DFT results

We ran DFT-r2SCAN on Ru2Rh (Cmcm) and found that its colour CIELAB (L*) is 88, its colour CIELAB (a*) is -1, its colour CIELAB (b*) is -1 and its colour CIELAB (C*) is 2.